Computed values

gallium monoarsenide (GaAs) (F-43m), B_Ga substitutional defect at a 90° Shockley partial with As core, Burgers vector 1/6⟨112⟩, line along ⟨110⟩, glide plane (111), core structure: glide set, with the double-period reconstruction, one defect per 16.0 Å of line | HSE06 on r2SCAN geometries (remark: not checked against measurements) | thermodynamically stable defect charge state at the core, midgap Fermi level: 0.00 e | equilibrium charge state q in the bulk for E<sub>F</sub> = E<sub>VBM</sub> + E<sub>g</sub>/2: 0.00 e | core-site defect level (0/-3) above bulk E<sub>v</sub>: 0.94 eV
cadmium(II) telluride (CdTe) (F-43m), Al on Cd's site at the Cd core of the Frank partial of interstitial type, b = 1/3⟨111⟩, line direction ⟨110⟩, stacking fault on (111), lowest-energy core structure found, one defect per 18.5 Å of dislocation line | HSE06 on r2SCAN geometries (remark: not checked against measurements) | equilibrium charge state q at the dislocation core for E<sub>F</sub> = E<sub>VBM</sub> + 65% of E<sub>g</sub>: 1 e | equilibrium charge state q in the bulk for E<sub>F</sub> = E<sub>VBM</sub> + 65% of E<sub>g</sub>: 1 e
Ir atom inserted into amorphous SnO<sub>2</sub>, E<sub>F</sub> = (E<sub>VBM</sub> + E<sub>CBM</sub>)/2 | PBEsol on r2SCAN geometries (remark: not checked against measurements; a learned potential made the glass; no lower charge was tried; the cell was lower at charge 0, +1, +2 and +3, which isn't counted; charge or spin leaves the guest in some cells) | most stable charge state: -1 e
Mo atom inserted into amorphous MgSiO<sub>3</sub>, E<sub>F</sub> = (E<sub>VBM</sub> + E<sub>CBM</sub>)/2 | DD-PBE0 on r2SCAN geometries (remark: not checked against measurements; a learned potential made the glass; a higher charge may be more stable) | most stable charge state: 3 e